Simulation summary

With PBEsol (partly with r2SCAN force constants) + T-matrix and Boltzmann transport, we obtain for Hf on Mg's site in MgO (space group Fm-3m) (charge +1, 1 unpaired electron, no free-carrier scattering, 1e20 defects/cm³) (remark: the same calculation in r2SCAN missed its lab check on dopants that give free carriers; the defect's scattering is probably a little low; leaves out scattering by the defect's spin or reorientation; the force constants are rough; sensitive to a small gap between the defect's levels) a lattice thermal conductivity reduction at 300 K of 42 % and an extra thermal resistivity at T = 300 K of 13 m K/kW.
Calculations on a Ga atom (bonded to 5 O; to 4 O without the defect; 2.35 Å from the defect) at interstitial H (charge -1; as a hydroxyl; nearest metals Ga at 2.4 Å, Ga at 2.6 Å, In at 2.7 Å, Ga at 2.9 Å and In at 2.9 Å) in amorphous indium-gallium oxide (1:2 In:Ga) with LAK on r2SCAN geometries (remark: such values missed their lab check; a learned potential made the glass; metals trap two of the electrons, and in HSE06 such forms are almost never as stable as charge +1; includes a lasting rearrangement of the glass) yield a ⁷¹Ga QCC (C_Q) of 19.0 MHz.
With r2SCAN+rVV10, we obtain for one N2 molecule in a-GeS2 (at the TS, bottleneck of one cell, d(center–nearest atom) = 2.5 Å in the unperturbed host, guest–host d_min = 2.93 Å for N···S) (remark: a learned potential made the glass) a net charge of the molecule from Bader analysis of -0.05 e, an intramolecular bond distance of 1.114 Å, a displacement of the most displaced atom of the amorphous host of 0.74 Å and a strain energy E_strain of the host glass of 0.31 eV.
Calculations on an N atom (in C12H33HfN4; bonded to 2 C and Hf, and to Hf of the surface) of reacted Hf(NEtMe)4 (turned into C12H33HfN4 (with H from the slab, on Hf and O)) on hydroxyl-terminated monoclinic HfO2 (-111) (terminal OH: 2.3 nm⁻², bridging OH: 2.3 nm⁻², H2O: 2.3 nm⁻²) (at a coverage of 0.76/nm²) with PBEsol ΔSCF on r2SCAN+rVV10 geometries (remark: not checked against measurements; other products may be lower) yield a N 1s BE shift with respect to N attached to 2 C and one Hf in gas-phase tetrakis(ethylmethylamino)hafnium of -0.20 eV.
Calculations on the reaction PH3(g) → PH2* + H* (dissociative adsorption; PH2 goes to the In atom and H to the As atom) at two bonded surface atoms (bare In and bare As) on clean (110) face of GaAs (1.35 nm² slab cell) with rev-vdW-DF2//r2SCAN+rVV10 (remark: not checked against measurements; the adsorbed state is at another site) yield a ΔE_ads before reaction (negative if bound) of -0.64 eV.
Calculations on Zr dopant on the Hf site at the 180° (110) domain wall in orthorhombic Pca2_1 HfO2 (tetragonal pattern reversed, polar layers in register, charge 0, defect at (0, 0, 0) in the non-polar parent cell, one defect per 73 Å² of wall, wall moving with O crossing the cation plane) with r2SCAN on r2SCAN+rVV10 geometries (remark: not checked against measurements; depends on the cell's width) yield a barrier to the wall stepping through the defect in the more favourable direction of 0.262 eV, an energy barrier for the DW to step through the point defect, hard direction of motion of 0.265 eV, an overall energy barrier for the domain wall to pass the defect, easier direction of 0.287 eV, a highest overall energy barrier for domain-wall motion past the defect in the harder direction of 0.287 eV and a DW migration barrier, defect-free, same wall area of 0.283 eV.
With binary-encounter-Bethe (BEB) theory on G0W0 levels//ωB97X-D3(BJ), we obtain for gaseous NiBr2 (name: nickel dibromide) (remark: not checked against measurements) an electron-impact total ionization cross section (TICS) at 100 eV of 10.8 Å², an electron-impact total ionization cross section (TICS) at 200 eV of 8.73 Å², an electron-impact total ionization cross section (TICS) at 500 eV of 5.36 Å² and an electron-impact total ionization cross section (TICS) at 1000 eV of 3.34 Å².
Calculations on N2H4 on the (211) surface of iridium precovered with 12.8 fluorine atoms per nm² (simulation cell of 1.09 nm² in the surface plane) with rev-vdW-DF2 (remark: this method missed its lab check on clean surfaces; the layer rearranges into a higher form than its reference, and a lower one may exist) yield a chemisorption or physisorption energy (negative if bound) of -3.64 eV and an E_ads − E_ads(clean surface), positive if weaker of -1.56 eV.
With r2SCAN+rVV10, we obtain for a free-standing (100) slab of polar orthorhombic (Pca21) Hf0.5Zr0.5O2 with 6 cation layers (polar axis c, Hf and Zr in alternate planes, 1×2 cell, bare, doped with 1 Ce for Hf per 51 Å² cell, dopants in the outermost cation layer at the face with the lower vacuum level before doping) (remark: not checked against measurements; the doped film is only metastable; includes a lasting rearrangement of the host) an avg. effective CN of Ce of 4.5, an average Ce–ligand distance in the first coordination shell of 2.174 Å, an average Bader charge on the cerium atoms of 2.34 e and an average bond vector change in regions remote from the dopants of 0.01 Å.
With RPBE//rev-vdW-DF2, we obtain for Co(CH2CHCH2)(CO)2 adsorbed on Co/Si-terminated CoSi2(110) (remark: the same calculation in rev-vdW-DF2 missed its lab check) an E_form using solid Co and CH4, H2O and H2 gases as references of 6.50 eV.
Calculations on aqueous Ge-O scission with F⁻ as the etching species (GeH(SiH3)2-OH cluster for SiGe) (3 additional explicit H₂O, etchant at 1 mol L⁻¹, associative reaction path) with ωB97M-V/C-PCM//B3LYP-D4 (remark: this method missed its lab check) yield a Gibbs free energy of the reactant complex relative to the separated reactants at 25 °C of 25.5 kJ/mol, a relative Gibbs energy of the intermediate adduct (25 °C, separated reactants taken as zero) of 35.0 kJ/mol and a ΔGPC relative to isolated reactants (T = 25 °C) of 84.3 kJ/mol.
Calculations on chlorine interstitial migration in dititanium nitride (space group P4_2/mnm, No. 136) (in its stable configuration Cl displaces N and occupies its site, along [001], where diffusion is fastest, HCl and H2 partial pressures of 1 bar each, dilute limit assumed, compound formation neglected) with r2SCAN + harmonic transition-state theory (remark: not checked against measurements; the lowest interstitial has a host atom off its site, which may take a high barrier to reach; in the undisturbed crystal it would dissolve less, bind to vacancies more strongly and perhaps move faster; one saddle of the network is mostly a move of host atoms, with an assumed prefactor; reaching this path from the most stable site may cost more) yield a common logarithm of the permeability coefficient in atoms per metre per second at 100 °C of -21.6, a common logarithm of the permeability coefficient in atoms per metre per second at 400 °C of -4.6 and a common logarithm of the permeability coefficient in atoms per metre per second at 800 °C of 3.4.
Calculations on silicon at the hafnium position complexed with scandium at the hafnium position in ordered Hf0.5Zr0.5O2 (space group Pc, No. 7) (polar orthorhombic phase, Hf and Zr in alternate (001) planes, charge 0, spin 1/2, about C1 symmetry, nucleus: Zr with 7 O at 2.04 to 2.34 Å, 3.53 Å from the atom with the most spin) with DD-PBE0 on HSE06 geometries (remark: a lower, rearranged state exists; the isotropic part lacks core polarization) yield a Zr-91 spin-dipolar hyperfine constant A_dip (A∥ = A_iso + 2A_dip) of -0.20 MHz.
Calculations on the recoil ejection of MoO from the surface of monolayer of MoS2, then modified (S replaced by 2 O: 2.9 per nm²) (MoO launched outward along the surface normal with 9.188 eV, all its atoms at one velocity, 1 Mo-S and 3 Mo-O surface bonds, Mo 1.53 Å below the highest atom, 1.40 nm² cell at 0 K, single run, the outgoing fragment being the kicked atoms with any ligands still hanging on, minus any that broke away) with r2SCAN molecular dynamics yield a m_sph of the departing fragment at t = 148.9 fs of 2.46 Bohr magnetons, a m_sph of the departing fragment at t = 184.9 fs of 2.54 Bohr magnetons, a m_sph of the departing fragment at t = 232.89 fs of 2.54 Bohr magnetons and a m_sph of the departing fragment at t = 274.89 fs of 2.56 Bohr magnetons.
With DFT (PBEsol), we obtain for the band of the bend of SiH bonded to three Si (2 modes per cell) beside the reacting site before the step SiH2Cl2(g) → SiH2Cl* + Cl* (at two neighbouring top atoms (bare Si and bare Si)) on otherwise hydrogen-covered silicon (111) face (lateral cell size 1.2 nm²) a harmonic freq. (intensity-weighted avg.) of 591 cm-1.
Calculations on the reaction O-H* + SiHMe(OEt)2 → O-SiHMe(OEt)* + EtOH (first ligand exchange) on α-cristobalite SiO2(101) with a single-silanol surface concentration of 4.9 × 10¹⁴ cm⁻² (periodic cell with a 1.63 nm² cross section) with HSE06-D3(BJ)//r2SCAN+rVV10 with a ωB97M-V cluster correction (remark: r2SCAN+rVV10 missed its lab check on barriers) yield a ΔE‡ relative to the adsorbed reactants of 1.25 eV, a ΔETS (vs. separated reactants) of 0.16 eV, a back-reaction barrier from the surface-bound products of 1.28 eV and an overall energy barrier including desorption (largest rise from any state to a subsequent one) of 1.25 eV.
With RPBE ΔSCF on r2SCAN+rVV10 geometries, we obtain for a Mo atom (in F4Mo; bonded to 4 F, and to Al of the surface) of reacted MoF6 (split into F4Mo (on Al) and 2 × F (on Al)) on clean Al(111) (at a coverage of 0.91/nm²) (remark: not checked against measurements; other products may be lower; less sure for a transition metal in a compound) a XPS chemical shift of Mo 3d5/2 vs. Mo bonded to 6 F in MoF6(g) (adsorbate-free surface work function added) of -10.54 eV.
Calculations on the reaction C6H6* → cyclo[CCHCHCHCHCH]* + H* on Si/Ti-terminated Ti5Si3(0001) with r2SCAN+rVV10//rev-vdW-DF2 (remark: the same calculation in rev-vdW-DF2 missed its lab check; run without spin, with rev-vdW-DF2's change with spin added; the program warned about an electronic state) yield a barrier height from the adsorbed reactant to the transition state of 1.08 eV and a transition-state level on the energy profile, with the gas-phase reactant as zero of -0.98 eV.
With r2SCAN meta-GGA, we obtain for an O atom (neighbours In at 2.09 Å (which has 5 O), In at 2.11 Å (6 O), In at 2.27 Å (6 O), In at 2.40 Å (6 O); 2.71 Å from the defect) at interstitial H (charge -1; as H on metal; nearest metals Ga at 1.6 Å, In at 2.4 Å, In at 3.1 Å, In at 3.3 Å and Ga at 3.6 Å) in amorphous indium-gallium oxide (3:1 In:Ga) (remark: such values missed their lab check; a learned potential made the glass; usually not the lowest form at this charge; includes a lasting rearrangement of the glass) an oxygen-17 quadrupolar coupling C_Q of -2.05 MHz and a ηQ of 0.58.
Calculations on a Zn atom (bonded to 5 O; 3.30 Å from the defect) at an O vacancy (charge +2; the missing O was bonded to 2 In and 1 Zn; nearest metals In at 2.3 Å, In at 2.5 Å, Zn at 2.8 Å, Ga at 2.9 Å and Ga at 3.0 Å) in a-In–Ga–Zn–O with cation ratio In:Ga:Zn = 2:1:3 with HSE06 on r2SCAN geometries (remark: such values missed their lab check; a learned potential made the glass) yield a ⁶⁷Zn quadrupole coupling C_Q (eQV_zz/h) of 35.2 MHz.
Calculations on an O atom (neighbours Ga at 1.86 Å (which has 4 O), Ga at 1.93 Å (5 O), In at 2.24 Å (6 O); 2.55 Å from the defect) at interstitial H (charge -1; as H on metal; nearest metals Ga at 1.7 Å, Zn at 1.7 Å, Ga at 2.5 Å, In at 3.5 Å and In at 3.6 Å) in a-In–Ga–Zn–O with cation ratio In:Ga:Zn = 2:3:1 with r2SCAN meta-GGA (remark: not checked against measurements; a learned potential made the glass; usually not the lowest form at this charge; includes a lasting rearrangement of the glass; without the cell's charged background, about 0.2 eV higher per unit of positive charge; with the core hole its sign may differ) yield an O 1s XPS binding energy shift (initial-state approximation) referenced to the mean of all O sites in the defect-free film of -0.22 eV and an initial-state O 1s core-level binding energy shift relative to the same atom in the defect-free structure of -0.78 eV.
With PBEsol ΔSCF on r2SCAN+rVV10 geometries, we obtain for a C atom (bonded to 3 H and Si) of intact adsorbed SiMe3Cl on AlN(0001) with a 3:4 ratio of adsorbed F to top-layer Al (at a coverage of 1.00/nm²) (remark: not checked against measurements; the slab has an unscreened polarization field; at best metastable, as a reacted form is lower; a bond of the surface opens) a core-level shift (CLS) of C 1s relative to the C atom with 3 H and one Si as nearest neighbors in the free Me3SiCl molecule of 0.60 eV.
With harmonic transition-state theory on optB88-vdW//rev-vdW-DF2, we obtain for the reaction Ru(dmbd)(CO)3* → Ru(CH3C(CH2)C(CH2)CH2)(CO)3* + H* on Al-terminated RuAl(100) precovered with 1.9 CH3CH(CH2)CH3 per nm² (1.61 nm² cell, dmbd: 2,3-dimethylbutadiene) (remark: the same calculation in rev-vdW-DF2 missed its lab check on clean surfaces' barriers; any barrier to entering the layer is left out; DFT didn't follow the whole path; may be too fast, as any rise to the separated fragments isn't counted) a log10 γ (reaction probability per gas-phase collision with the surface, no blocking by the layer, 300 °C) of -3.9.
With ωB97M-V/C-PCM//B3LYP-D4, we obtain for Al–N bond cleavage in AlF2(H2O)-NHAl(OH)2(H2O) (a cluster model of AlN) by HF2⁻ in aqueous solution (extra explicit waters: 3, etchant: 1 M, path: new group binds to the metal first) (remark: this method missed its lab check; the change with temperature is unreliable; the metal has fewer neighbors than in many solids, so may react far more easily than its film; the metal may hold too few waters; ωB97M-V's barriers on metals are below measured ones; forms with a further bridge, which can be much lower, were left out) a log₁₀(k_TST/s⁻¹) per bond (80 °C, [etchant] = 1 M) of 6.5.
With PBEsol on HSE06 geometries, we obtain for sulfur at the oxygen position complexed with magnesium at the gallium position in monoclinic gallium oxide (charge 0, spin 1/2, on the O site with 3 Ga at a mean 1.91 Å and the Ga site with 6 O at a mean 2.00 Å, about C1 symmetry, nucleus: O with 3 Ga at 1.88 to 2.04 Å, 2.49 Å from the atom with the most spin) (remark: this charge is never the stable one) an isotropic hyperfine parameter a for ¹⁷O of -69.0 MHz, a ¹⁷O anisotropic HFCC A_aniso (A∥ = A_iso + 2A_aniso) of -41.2 MHz, an electric quadrupole interaction constant eQV_zz/h of O-17 of 3.46 MHz and a spin density integrated over the atom's Voronoi cell of 0.263 electrons.
Calculations on the arsenic vacancy complexed with silicon at the gallium position in zinc-blende gallium arsenide (space group F-43m, No. 216) (charge +1, spin 1/2, about Cs symmetry, nucleus: Ga with 4 As at 2.44 to 2.49 Å, 4.04 Å from the atom with the most spin, mean of 2 alike) with PBEsol on HSE06 geometries (remark: this charge is never the stable one; the isotropic part lacks core polarization) yield a gallium-69 contact hyperfine constant of 81.7 MHz and an axial hyperfine coupling constant b of ⁶⁹Ga (with A∥ = a + 2b) of 7.28 MHz.
With one-shot HSE06 on r2SCAN+rVV10 orbitals and geometries, we obtain for a free-standing (001) film of 6 cation layers cut from antipolar orthorhombic (Pbca) ZrO2 (indexed on a 10.1 × 5.3 × 5.1 Å cell, with 2 × (O replaced by 2 F) on each face per 53 Å² cell) (remark: not checked against measurements; the bare film is only metastable) a ΔE_rxn per O exchanged for 2 F (clean-slab reference, HF consumed, H2O formed, negative if favored) of -2.929 eV and a Δ(E_vac − E_VBM) relative to the bare film (bulk VBM, mean of the two faces) of 1.21 eV.
With optB86b-vdW on r2SCAN geometries, we obtain for Au migration by the vacancy mechanism in RhSi (space group Pnma) (on Si's site, paired with a vacancy of Si, axes b < a < c) (remark: the same calculation in r2SCAN missed its lab check) a diffusion activation energy at constant vacancy concentration of 0.30 eV.
With r2SCAN meta-GGA, we obtain for an O atom (bonded to 3 Ga; 3.98 Å from the defect) at interstitial H (charge -1; as H on metal; nearest metals Zn at 1.6 Å, Zn at 1.7 Å, Zn at 2.8 Å, Ga at 3.0 Å and Zn at 3.1 Å) in amorphous gallium-zinc oxide (2:1 Ga:Zn) (remark: such values missed their lab check; a learned potential made the glass; usually not the lowest form at this charge) an oxygen-17 quadrupolar coupling C_Q of 4.64 MHz and a ηQ of 0.59.
With r2SCAN+rVV10, we obtain for the band of the bend of OH bonded to two Al (the 2nd highest in wavenumber of 4 such; 2 modes per cell) at the reacting site before the step Ru(chd)(CO)3 → Ru(chd)(CO)2* + CO (chd = 1,3-cyclohexadiene) on hydroxylated α-Al2O3(0001) (15.3 bridging OH/nm²) (lateral cell size 1.4 nm²) (remark: such values missed their lab check in r2SCAN+rVV10) a harmonic frequency ω of the band's lowest-frequency mode of 912 cm-1 and a harmonic vibrational frequency of the band's highest mode of 927 cm-1.
Calculations on an As vacancy near the interface of pseudomorphic In0.5Ga0.5P on GaAs(001) (7.7 Å into the GaAs from interface 1, at a site bonded to 4 Ga) with HSE06 hybrid DFT (remark: one site in one model; this method missed its lab check) yield an a_iso (69Ga, atom with the most spin, q = 0) of 1856.4 MHz.
With PBEsol (partly with r2SCAN force constants) + T-matrix and Boltzmann transport, we obtain for Cd on C's site in 4H-SiC (space group P63mc) (4H polytype, hexagonal (h) C site, neutral, 2 unpaired electrons, averaged over directions) (remark: the same calculation in r2SCAN missed its lab check; leaves out scattering by the defect's spin or reorientation; from a small supercell, whose images affect the defect strongly) a defect density threshold for 10% suppression of κph at T = 300 K of 1.6e+18 cm^-3 and a defect density threshold for 50% suppression of κph at T = 300 K of 2.5e+19 cm^-3.